Computed values

When Li5CuO3 [#12] is calculated with DFT-HSE06, the calculated VBM–CBM gap is 3.17 eV.
When TiTaO4 [Cmmm] is calculated with r2SCAN+U, the ΔE_f is -3.19 eV per atom.
When TlWF7 [#143] is calculated with DFT-r2SCAN, the ΔE_f is -2.71 eV per atom.
When CaSi2CN2 [#36] is calculated with DFT-r2SCAN, the calculated VBM–CBM gap is 2.44 eV.
We ran r2SCAN+rVV10 on cesium tribromide [#140] and found that its magnetization M is 0.00 Bohr magnetons per atom.
When Mn2Se3 [#164] is calculated with DFT-r2SCAN, the volume per atom is 21.7 Å3/atom.
We ran DFT-PBE on high cristobalite (silicon dioxide) and found that its magnetization M is 0.00 Bohr magnetons per atom.
When Ni3Os2O8 [#1] is calculated with r2SCAN+U, the largest site-resolved magnetic moment is 1.63 μ_B and the saturation magnetization is 0.17 T.
We ran DFT-PBE on silver metaphosphate [#19] and found that its calculated VBM–CBM gap is 2.42 eV.
We ran DFT-r2SCAN on CsPtF3 [Pm-3m] and found that its density ρ is 7.37 g/cm³, its decomposition energy (negative if stable) is 330 meV atom⁻¹ and its atomisation energy per atom is 3.63 eV per atom.
We ran HSEsol on CsAgCdP4 [#119] and found that its volume per atom is 23.4 Å3/atom.
We ran DFT-r2SCAN on Cu2MnSn [#225] and found that its ΔE_f is 0.01 eV per atom.
When LaMn2Al2 [#139] is calculated with DFT-r2SCAN, the volume per atom is 20.8 Å3/atom.
We ran r2SCAN+U on Sr2CrF6 [I4/mmm] and found that its density ρ is 4.49 g/cm³.
We ran DFT-r2SCAN on GePO2F5 [C2] and found that its density ρ is 2.95 g/cm³, its decomposition energy (negative if stable) is -40 meV atom⁻¹ and its atomisation energy per atom is 4.46 eV per atom.
We ran DFT-PBE on CsCd4As3 [#123] and found that its ΔE_f is -0.26 eV per atom.
We ran DFT-r2SCAN on Li3CaMnN3 [R-3] and found that its magnetization M is 0.00 Bohr magnetons per atom.
When Si3As4Te3 [#160] is calculated with r2SCAN+rVV10, the volume per atom is 33.5 Å3/atom.
When Ti2CuBe3 [#166] is calculated with DFT-r2SCAN, the largest site-resolved magnetic moment is 0.86 μ_B, the saturation magnetization is 0.39 T, the absolute value of the spin polarization at E_F is 7 % and the FM stabilisation energy against the most favourable competing order is 70 meV per magnetic atom. Experiment gives TiBe1.5Cu0.5 (alloy, Fd-3m) a saturation moment per atom of 0.08 μB (from spontaneous magnetization).
When MoMn2Ge5 [#118] is calculated with DFT-r2SCAN, the density ρ is 7.63 g/cm³, the decomposition energy (negative if stable) is 117 meV atom⁻¹, the atomisation energy per atom is 3.95 eV per atom and the electronic density of states at the Fermi level N(E_F) is 0.24 per eV per atom.
We ran DFT-r2SCAN on SrCu2Cd(CN)4 [#6] and found that its volume per atom is 17.7 Å3/atom.
When a (0001)-oriented beta-hafnium nitride bromide surface is calculated with r2SCAN+D4, the ionization energy is 6.48 eV.
We ran DFT-r2SCAN on LaMoN3H2 [#99] (remark: the magnetic order is undecided) and found that its largest site-resolved magnetic moment is 0.16 μ_B, its saturation magnetization is 0.05 T, its absolute value of the spin polarization at E_F is 2 % and its FM stabilisation energy against the most favourable competing order is 1 meV per magnetic atom.
We ran r2SCAN+rVV10 on Tl3TmTe6 [C2/m] and found that its shear modulus of elasticity is 18 GPa and its Young's modulus of elasticity is 45 GPa.
When Rb2LiNiF6 [I4/mmm] is calculated with DFT-r2SCAN, the calculated VBM–CBM gap is 0.84 eV.
We ran DFT-PBEsol on L12 TaCo3 and found that its density ρ is 12.85 g/cm³ and its electronic density of states at the Fermi level N(E_F) is 0.83 per eV per atom. Experimentally, it has a density of 12.25 g/cm³ (α, Cu3Au type, X-ray density, metastable phase, X-ray diffraction).
When OsSi2P4 [Cmc21] is calculated with DFT-r2SCAN, the ΔE_f is -0.34 eV per atom.
When Eu4Sb2O [#139] is calculated with DFT-r2SCAN, the largest site-resolved magnetic moment is 6.83 μ_B, the saturation magnetization is 1.63 T, the absolute value of the spin polarization at E_F is 100 % and the FM stabilisation energy against the most favourable competing order is 5 meV per magnetic atom.
When potassium bismuth sulfide [#166] is calculated with DFT-PBE, the ΔE_f is -0.81 eV per atom.
When La3Co4Ge4 [#139] is calculated with DFT-r2SCAN, the largest site-resolved magnetic moment is 1.26 μ_B, the saturation magnetization is 0.00 T, the absolute value of the spin polarization at E_F is 0.0 % and the FM stabilisation energy against the most favourable competing order is -27 meV per magnetic atom.
When PuPtZn [#74] is calculated with DFT-PBE, the volume per atom is 18.9 Å3/atom.
When LiBa2PuO6 [#225] is calculated with DFT-r2SCAN, the density ρ is 7.11 g/cm³, the decomposition energy (negative if stable) is -65 meV atom⁻¹ and the atomisation energy per atom is 5.42 eV per atom.